Relaxed structures from a DFT study of atomic H adsorbed on Si-terminated tetragonal WSi2(112) precovered with 4.8 CH3 per nm²

They can include metastable forms and reference structures, such as a clean host or a free molecule. Learned potentials proposed many of the starting structures, and made any amorphous part.

A slab (C6H19Si60W24), relaxed in rev-vdW-DF2 with the first 48 atoms held:
109
Lattice="12.8777 0 0 -3.2607 9.6582 0 0 0 25" pbc="T T F"
Si 3.079 3.092 6
Si 9.518 3.092 6
Si -0.154 6.311 6
Si 6.285 6.311 6
Si 3.051 9.531 6
Si 9.49 9.531 6
Si 5.51 2.3 6.67
Si 11.949 2.3 6.67
Si 2.276 5.519 6.67
Si 8.715 5.519 6.67
Si -0.957 8.739 6.67
Si 5.482 8.739 6.67
W 1.479 1.485 7.322
W 7.918 1.485 7.322
W 4.685 4.705 7.322
W 11.124 4.705 7.322
W 1.451 7.924 7.322
W 7.89 7.924 7.322
Si 3.887 0.671 7.973
Si 10.326 0.671 7.973
Si 0.654 3.89 7.973
Si 7.093 3.89 7.973
Si 3.86 7.109 7.973
Si 10.299 7.109 7.973
Si 3.085 3.098 8.643
Si 9.524 3.098 8.643
Si -0.148 6.317 8.643
Si 6.29 6.317 8.643
Si 3.057 9.537 8.643
Si 9.496 9.537 8.643
W 5.493 2.283 9.294
W 11.932 2.283 9.294
W 2.26 5.503 9.294
W 8.699 5.503 9.294
W -0.973 8.722 9.294
W 5.465 8.722 9.294
Si 1.462 1.468 9.946
Si 7.901 1.468 9.946
Si 4.668 4.688 9.946
Si 11.107 4.688 9.946
Si 1.435 7.907 9.946
Si 7.874 7.907 9.946
Si 3.893 0.676 10.616
Si 10.332 0.676 10.616
Si 0.66 3.896 10.616
Si 7.099 3.896 10.616
Si 3.866 7.115 10.616
Si 10.304 7.115 10.616
W 3.091 3.081 11.271
W 9.526 3.098 11.26
W -0.147 6.326 11.262
W 6.287 6.321 11.259
W 3.037 9.543 11.27
W 9.505 9.537 11.263
Si 5.508 2.293 11.889
Si 11.948 2.3 11.885
Si 2.274 5.526 11.883
Si 8.712 5.521 11.883
Si -0.956 8.741 11.892
Si 5.487 8.74 11.886
Si 1.45 1.468 12.798
Si 7.894 1.469 12.797
Si 4.668 4.687 12.784
Si 11.094 4.679 12.792
Si 1.431 7.896 12.807
Si 7.86 7.898 12.801
W 10.346 0.691 13.137
W 0.673 3.911 13.138
W 7.116 3.916 13.133
W 3.879 7.13 13.14
W 10.312 7.122 13.127
W 3.91 0.694 13.26
Si 3.046 3.103 13.871
Si 9.483 3.062 13.875
Si -0.19 6.268 13.868
Si 6.243 6.286 13.876
Si 3.052 9.507 13.872
Si 9.448 9.501 13.869
Si 11.982 2.35 14.502
Si 5.535 2.442 14.512
Si 2.331 5.564 14.507
Si 8.745 5.577 14.501
Si -0.966 8.737 14.509
Si 5.48 8.848 14.514
H 3.711 0.52 14.98
C 11.995 2.345 16.405
C 5.551 2.434 16.413
C 2.308 5.573 16.41
C 8.74 5.572 16.405
C -1.017 8.679 16.406
C 5.482 8.816 16.417
H -1.746 7.929 16.748
H 1.961 0.009 16.805
H 8.565 0.177 16.798
H 11.281 1.617 16.817
H 4.786 1.766 16.836
H 0.131 2.102 16.763
H 6.546 2.114 16.762
H 11.74 3.352 16.773
H 5.383 3.46 16.777
H 1.6 4.835 16.815
H 8.013 4.853 16.811
H 9.746 5.314 16.771
H 3.32 5.351 16.787
H 2.026 6.578 16.765
H 8.494 6.582 16.772
H 4.713 8.139 16.817
H -0.021 8.424 16.802
H 6.472 8.489 16.774

A slab (C6H19Si60W24), relaxed in rev-vdW-DF2 with the first 48 atoms held:
109
Lattice="12.8777 0 0 -3.2607 9.6582 0 0 0 25" pbc="T T F"
Si 3.079 3.092 6
Si 9.518 3.092 6
Si -0.154 6.311 6
Si 6.285 6.311 6
Si 3.051 9.531 6
Si 9.49 9.531 6
Si 5.51 2.3 6.67
Si 11.949 2.3 6.67
Si 2.276 5.519 6.67
Si 8.715 5.519 6.67
Si -0.957 8.739 6.67
Si 5.482 8.739 6.67
W 1.479 1.485 7.322
W 7.918 1.485 7.322
W 4.685 4.705 7.322
W 11.124 4.705 7.322
W 1.451 7.924 7.322
W 7.89 7.924 7.322
Si 3.887 0.671 7.973
Si 10.326 0.671 7.973
Si 0.654 3.89 7.973
Si 7.093 3.89 7.973
Si 3.86 7.109 7.973
Si 10.299 7.109 7.973
Si 3.085 3.098 8.643
Si 9.524 3.098 8.643
Si -0.148 6.317 8.643
Si 6.29 6.317 8.643
Si 3.057 9.537 8.643
Si 9.496 9.537 8.643
W 5.493 2.283 9.294
W 11.932 2.283 9.294
W 2.26 5.503 9.294
W 8.699 5.503 9.294
W -0.973 8.722 9.294
W 5.465 8.722 9.294
Si 1.462 1.468 9.946
Si 7.901 1.468 9.946
Si 4.668 4.688 9.946
Si 11.107 4.688 9.946
Si 1.435 7.907 9.946
Si 7.874 7.907 9.946
Si 3.893 0.676 10.616
Si 10.332 0.676 10.616
Si 0.66 3.896 10.616
Si 7.099 3.896 10.616
Si 3.866 7.115 10.616
Si 10.304 7.115 10.616
W 3.078 3.095 11.258
W 9.525 3.097 11.261
W -0.15 6.316 11.26
W 6.295 6.323 11.278
W 3.055 9.54 11.26
W 9.501 9.54 11.257
Si 5.507 2.294 11.889
Si 11.949 2.301 11.887
Si 2.267 5.522 11.888
Si 8.697 5.535 11.912
Si -0.954 8.74 11.887
Si 5.495 8.723 11.912
Si 4.625 4.653 12.693
Si 7.903 7.939 12.695
Si 1.45 1.455 12.792
Si 7.885 1.472 12.754
Si 11.102 4.675 12.775
Si 1.427 7.894 12.798
W 3.905 0.69 13.14
W 10.341 0.708 13.14
W 0.671 3.909 13.141
W 7.099 3.92 13.146
W 3.888 7.118 13.143
W 10.335 7.128 13.137
Si 9.486 3.03 13.872
Si 3.037 3.063 13.872
Si 6.14 6.171 13.922
Si -0.178 6.27 13.875
Si 2.979 9.519 13.868
Si 9.442 9.472 13.881
H 7.205 7.246 14.394
Si 12.061 2.292 14.508
Si 5.486 2.436 14.518
Si 8.984 5.385 14.513
Si 2.331 5.569 14.515
Si -0.904 8.781 14.507
Si 5.33 9.003 14.512
C 12.018 2.297 16.411
C 5.47 2.38 16.42
C 8.882 5.452 16.411
C 2.292 5.555 16.418
C -0.921 8.772 16.41
C 5.402 8.907 16.411
H 8.459 6.422 16.72
H 6.376 8.496 16.721
H 2.061 0.116 16.776
H 8.581 0.267 16.827
H 11.327 1.539 16.809
H 4.713 1.681 16.805
H 0.154 2.102 16.798
H 6.464 2.074 16.784
H 11.707 3.292 16.766
H 5.264 3.39 16.81
H 8.261 4.641 16.819
H 1.569 4.825 16.809
H 3.296 5.314 16.8
H 9.899 5.382 16.831
H 2.024 6.561 16.781
H -1.629 8.032 16.811
H 4.597 8.28 16.822
H 0.091 8.546 16.783
